Simulation summary

compound	symmetry	case	theory	average outward relaxation of the first-neighbor shell around the defect [Å]	largest displacement magnitude among host-lattice atoms [Å]
monoclinic Ti<sub>4</sub>IrNi<sub>3</sub>Si<sub>4</sub>	Pm, monoclinic	neutral Ni vacancy (site 1 of 3), 24 atoms/cell	DFT (r2SCAN)	-0.119	0.135
ferroelectric LiTaO<sub>3</sub>	-	neutral O vacancy, 40 atoms/cell	DFT-PBEsol	0.024	0.113
HfSnO4	Cm	neutral Sn vacancy (site 2 of 2), 36-atom cell	DFT-PBEsol	0.091	0.739
rock-salt LaSb	Fm-3m, cubic	neutral Sb vacancy, 32 atoms/cell	DFT (r2SCAN)	0.069	0.069